DFT results

Compound	Symmetry	Theory	Remark	Heat of formation [eV atom⁻¹]
RbLi2OCl	P4/mmm	PBEsol+D3(BJ)	-	-1.73
orthorhombic BeZn₂Te₃	Cmc2₁	optB86b-vdW	doubtful: it includes the strain energy of another functional's geometry	-0.39
Sc2PtCuAl4	Amm2	PBEsol	-	-0.73
rhombohedral CaRhF₆	R3̄	HSE06	doubtful: it relaxed to a cell whose proportions differ from the given one's by over 8%	-2.60
monoclinic Te₄AsP₃Se₂	Cm	rVV10	-	0.08
AuIrS2	R-3m	HSE06	-	-0.49
Y4HfZrZn6	C2/m	HSE06	-	-0.28
Sn3CSi	R3m	HSE06	-	0.62
IrTiCu6	P4/mmm	r²SCAN	-	0.08
hexagonal InGa₂Sb₃	P6₃mc	LDA	-	-0.09
Mn2CoB2	Cmmm	HSE06	-	-0.22
tetragonal PdPt₃Ag₂Ga₂	I4mm	SevenNet-l3i5 (machine-learned potential)	-	-0.42
monoclinic NbOCl₂Br	C2/m	HSE06+D3(BJ)	-	-1.72
tetragonal Ti₄VIr₃	I4/mmm	LDA	doubtful: it includes the strain energy of another functional's geometry	-0.79
cubic Au₄InPd₇	P4̄3m	SevenNet-0 (machine-learned potential)	-	0.19
tetragonal W₂RuPt	I4/mmm	r²SCAN	-	-0.16
tetragonal Pt₆SiGe	I4̄2m	HSE06	-	-0.54
orthorhombic In₃GaP₂As₂	Amm2	r²SCAN	-	-0.38
tetragonal Ag₂ZnZrTe₄	I4̄	r²SCAN	-	-0.46
hexagonal TaPdS₂	P6̄m2	PBEsol	-	-0.84
tetragonal Y₃PtNi₂	P4/mmm	PBEsol	-	-0.62
monoclinic InGa₃P₃As	Cm	HSE06	doubtful: it includes the strain energy of another functional's geometry	-0.45
hexagonal Hf₄AlSiC₂	P6̄m2	HSE06	doubtful: it includes the strain energy of another functional's geometry	-0.83
In4AlAs3Sb2	R3m	r²SCAN	-	-0.31